Computed values

formula & case & method & remark & result \\
\hline
In-Zn-O in the amorphous phase (In:Zn at. ratio 2:1) & Zn atom (bonded to 4 O at 1.93 to 1.98 Å), quenched structure 2, no defects & LAK on r2SCAN geometries & such values missed their lab check; a learned potential made the glass & quadrupole coupling C_Q of ⁶⁷Zn 12.3 MHz \\
Mg/Si co-substituted wurtzite GaN with cation-site fractions of 12.5% Mg and 12.5% Si & fully relaxed, single Ga$_{36}$Mg$_{6}$Si$_{6}$N$_{48}$ SQS & DFT (PBEsol) & the same calculation in HSE06 missed its lab check & calculated band gap (counting any defect levels) 1.59 eV \\
amorphous InGaZnO4 of low density (4.75 g/cm³) & O atom (neighbours Ga at 1.83 Å (which has 4 O), Ga at 1.93 Å (5 O), Ga at 1.99 Å (5 O); 2.71 Å from the defect) at an O vacancy (charge +2; the missing O was bonded to 1 In and 2 Ga; nearest metals In at 2.0 Å, Ga at 2.7 Å, Ga at 3.0 Å, Ga at 3.2 Å and Ga at 3.7 Å) & r2SCAN ΔSCF & not checked against measurements; a learned potential made the glass; includes a lasting rearrangement of the glass; without the cell's charged background, about 0.2 eV higher per unit of positive charge & core-level O 1s binding-energy shift (relative to its element's mean in the defect-free film) 0.21 eV \\
(0001) surface of α-quartz (SiO$_{2}$) with 9.7 geminal silanol groups per nm² & Zr atom (in C8H25N4Zr; bonded to 4 N, and to O of the surface) of reacted Zr(NMe2)4 (turned into C8H25N4Zr (with H from the slab, on O)), adsorption density 0.70 nm⁻² & PBEsol ΔSCF on r2SCAN+rVV10 geometries & not checked against measurements; other products may be lower; less sure for a transition metal in a compound & core-level Zr 3d5/2 binding-energy shift (relative to Zr bonded to 4 N in gaseous Zr(NMe2)4) 0.33 eV \\
interface in the body-centred cubic Mo(110)/CsCl-type RhAl(110) stack & listed bottom to top, 4:2 surface-cell match, strain ≤ 2.9%, close-packed rows parallel & r2SCAN meta-GGA & an idealized interface & net Bader charge per area of the lower Mo 0.1 e/nm²; net Bader charge per area of the upper RhAl -0.1 e/nm² \\
AlN in the NaCl (B1) structure containing 8.33% calcium and 8.33% zirconium on the metal sites & fully relaxed, single Al$_{40}$Ca$_{4}$Zr$_{4}$N$_{48}$ SQS & DFT (PBEsol) & the same calculation in r2SCAN+rVV10 missed its lab check & energy relative to the wurtzite phase 188.3 meV per formula unit \\
Mo + Xe system (two neutral atoms in free space) & most stable electronic state found, E = 0 for the dissociated atoms & scalar-relativistic LDA & not checked against measurements & interaction energy (0.35 Å apart) 8632.4 eV; interaction energy (0.4 Å apart) 5941.9 eV; interaction energy (0.45 Å apart) 4280.0 eV; interaction energy (0.5 Å apart) 3185.4 eV; interaction energy (0.6 Å apart) 1827.0 eV; interaction energy (0.7 Å apart) 1059.1 eV \\
ring fragment cyclo[C(C(C)(CH$_{3}$))CCC(CH)CHCH] adsorbed on the Ru(0001) facet & - & rev-vdW-DF2 & - & shortest bond from adsorbate C to surface Ru 1.93 Å; longest C-C bond length within the adsorbate 1.50 Å \\